1. AgMnTe2 (silver manganese telluride) [#160]: OFR2 (remark: not the ground state; doubtful: it includes the strain energy of another functional's geometry) formation energy -0.17 eV per atom
2. CaCuAs (calcium copper arsenide) [#194]: PBEsol formation energy -0.83 eV per atom